PBEsol ΔSCF on r2SCAN+rVV10 geometries run on pristine RuAl(110), surface Ru atom (bonded to H, 6 Al and 4 Ru; 0.1 Å above the adsorbate-free surface's top heavy atom) beside intact adsorbed SiMe4, coverage 1.00 × 10¹⁴ cm⁻² (remark: its lab check passed, but had no case like this; its calibration, in a metal, may not carry over) finished: binding energy E_b of the ruthenium 3d5/2 level with respect to the Fermi energy after calibration to one experimental line = 278.63 eV
r2SCAN ΔSCF on r2SCAN+rVV10 geometries run on bare Ru(0001) slab, surface Ru atom (bonded to 9 Ru, and to Zn of the adsorbate; level with the adsorbate-free surface's top heavy atom; one of 3 alike) beside the adsorbed product of the step ZnEt2 → ZnEt* + Et*, coverage 0.99 × 10¹⁴ cm⁻² (remark: its lab check passed, but had no case like this; the product may have lower forms) finished: binding energy E_b of the ruthenium 3d5/2 level with respect to the Fermi energy after calibration to one experimental line = 279.62 eV, XPS chemical shift of Ru 3d5/2 from the substrate component = -0.38 eV, Ru 3d5/2 BE shift from the substrate line (initial-state part only) = -0.32 eV, Ru 3d5/2 core-level shift from the substrate line (final-state part only) = -0.06 eV